Calculated properties

formula, case, theory, remark, result
gaseous Zn(CH2SiMe3)Cl⁺, "doublet, cation of: chloro(trimethylsilylmethyl)zinc", ωB97X-D3(BJ), -, centre-to-ligand Zn–C distance 2.020 angstrom; distance between Zn and Cl 2.062 angstrom; angle subtended at Zn by C and Cl 178 °
pristine ruthenium (0001) substrate, "Ti atom (in Cl3Ti; bonded to 3 Cl, and to Ru of the surface) of the adsorbed product of the step TiCl4 → TiCl3* + Cl*, adsorbate coverage of 0.99 per nm²", r2SCAN on r2SCAN+rVV10 geometries, the product may have lower forms, "ground-state q_Bader(Ti) 1.58 e; final-state partial charge on Ti from Bader analysis, including the charge of the core hole 1.25 e; Bader electrons gained by the adsorbate upon core-hole creation (overestimates the charge transfer) 1.21"
MoNCl4 adsorbed on Mo/N-terminated β-Mo2N(001), -, rev-vdW-DF2, "some starts fell apart, so it may be short-lived", "shortest bond from adsorbate Mo to surface Mo 3.09 angstrom; d_min(Cl–Mo), adsorbate Cl to surface Mo 2.42 angstrom; d_min(N–Mo), adsorbate N to surface Mo 2.00 angstrom; d_max(Mo-Cl) within the adsorbate 2.76 angstrom; Mo–N bond distance in the adsorbate 1.72 angstrom"
gaseous SiF3(Me-amd), "name: (N,N'-dimethylacetamidinato)trifluorosilane", ωB97M-V//ωB97X-D3(BJ), -, N 2p contribution to the hole orbital after ionisation without geometry relaxation 83 %; H 1s contribution to the hole orbital after ionisation without geometry relaxation 11 %; r_rms of the orbital vacated on vertical ionisation 1.8 angstrom